Computed values

Crystal & Symmetry & Functional & Hole effective mass along the b axis [m₀] & Hole mass along the a-axis [m₀] & Effective hole mass along the crystallographic c axis [m₀] \\
\hline
Rb$_2$MoBr$_5$Cl & Fmm2, No. 42 & r²SCAN+U+rVV10 & 1.4 & 1.8 & 5.7 \\